DFT results

## ordered In0.5Al0.5As0.5Sb0.5 (P3m1), -3% uniaxial deformation along [11-20]
DFT-PBEsol results
calculated E_gap: 0.00 eV